## silver barium iridium hydride (AgBaIrH6) in F-43m, No. 216
PBEsol results
remark: without LO-TO splitting
highest phonon wavenumber at q = 0 (without LO–TO splitting): 2002 cm⁻¹